Task: estimate the PBEsol result for a single Mo adatom at an A step (with a square microfacet) of Pt(111) (remark: the adatom is metastable, as it's lower once it enters or rearranges the surface; functionals disagree on its spin).
Answer: energy change for attachment to the step from the lower terrace, relative to the terrace site -1.500 eV

Q: What does r2SCAN+rVV10 give for isolated Rh(ads) at step B (triangular microfacet) of Au(111) (remark: the adatom is metastable, as it's lower once it enters or rearranges the surface; functionals disagree on its spin)?
A: The energy change for attachment to the step from the lower terrace, relative to the terrace site is -0.916 eV.